formula & case & method & remark & energy of dissociation at 0 K [eV] \\
\hline
gas-phase dissociation SiMe(NMe2)2⁻ → Si(NMe2)2 + CH3⁻ & - & ωB97M-V//ωB97X-D3(BJ) & not checked against measurements & 2.62 \\
gas-phase dissociation Mo(PhEt)(CO)⁻ → Mo(CO)⁻ + PhEt & PhEt: ethylbenzene & ωB97M-V//ωB97X-D3(BJ) & not checked against measurements; the double hybrid and the other functionals disagree; a ground state's spin is unsure; spin-contaminated & 2.54 \\
gas-phase reaction ZrClBr2⁻ → ZrClBr + Br⁻ & - & ωB97M-V//ωB97X-D3(BJ) & not checked against measurements; a ground state's spin is unsure & 2.77 \\
gas-phase dissociation SiMeBr2⁻ → SiMeBr + Br⁻ & - & ωB97M-V//ωB97X-D3(BJ) & not checked against measurements & 1.74 \\
gas-phase dissociation InMeBr⁻ → InMe⁻ + Br & - & ωB97M-V//ωB97X-D3(BJ) & not checked against measurements & 4.26 \\
the gas-phase dissociation TaOF2⁻ → TaF2⁻ + O & - & ωB97M-V//ωB97X-D3(BJ) & not checked against measurements; a ground state's spin is unsure & 8.26 \\
gas-phase reaction IrCl(CO)⁻ → Ir(CO) + Cl⁻ & - & ωB97M-V//ωB97X-D3(BJ) & not checked against measurements & 3.06 \\
gas-phase dissociation InMe2(NCO)⁺ → InMe2⁺ + NCO & - & ωB97M-V//ωB97X-D3(BJ) & not checked against measurements & 0.99 \\